With BLYP, we obtain for cuprite Cu2O (+1.5% (001) biaxial strain) a calculated minimum direct energy gap of 0.434 eV. Experiment gives unstrained Cu2O (cuprite, Pn-3m) a band gap of 2.0 eV.
With PBE0@PBE, we obtain for Cs2TeI6 (space group Fm-3m) (+2% uniaxial strain along [111]) a calculated minimum direct energy gap of 2.844 eV.